Calculated properties

At the transition-state theory on r²SCAN+rVV10 level, the reaction [C6H17N2Si]* + Hf(NMe2)4 → NMe2* + [C6H17N2Si]Hf(NMe2)3* (Hf(NMe2)4 = tetrakis(dimethylamido)hafnium) at a full inhibitor layer of bis(dimethylamino)dimethylsilane (bound by SiMe2(NMe2)2 → SiC6H17N2* + ½ H2; 1.9 per nm²) on bare Ru(0001) surface (10 Pa gas pressure, 1.57 nm² cell) (remark: not checked against measurements; from a constrained structure, not a true saddle; the final products' energy is unknown; with estimated vibrations) shows a log10 of the net rate per site in s⁻¹, ignoring competing reactions (150 °C) of -25.3, a log10 of the net rate per site in s⁻¹, ignoring competing reactions (250 °C) of -21.8 and a log10 of the net rate per site in s⁻¹, ignoring competing reactions (350 °C) of -19.3.